Calculated properties

compound; space group; case; method; remark; Voronoi spin population of the atom [electrons]
Si-I; -; (N_Si + Pt_Si) complex, charge 0, spin 1/2, about C1 symmetry, nucleus: Si with 1 Pt at 2.34 Å and 3 Si at 2.35 to 2.40 Å, 2.34 Å from the atom with the most spin; r2SCAN on HSE06 geometries; this charge is never the stable one; 0.071
4H-SiC; P63mc; Cu_Si, 4H polytype, charge -1, spin 1, on the hexagonal site of Si, about C3v symmetry, nucleus: Si with 4 C at 1.85 to 1.90 Å, 3.06 Å from the atom with the most spin, mean of 6 alike; DD-PBE0 on HSE06 geometries; not fully relaxed; 0.014